Computed values

TASK gives interstitial oxygen near the interface between amorphous La$_{2}$O$_{3}$ and the underlying amorphous SiO$_{2}$ (2.0 Å into the amorphous SiO2 from interface 1, bonded to 1 La + 1 O + 1 Si at charge 0, bonded to 2 Si at charge -2) (remark: one site in one model; one charge is only metastable; includes a wider rearrangement of the stack; not converged with the cell's size; the same calculation in HSE06 missed its lab check) a transition level above valence band of amorphous La2O3 (0/-2) of -0.02 eV.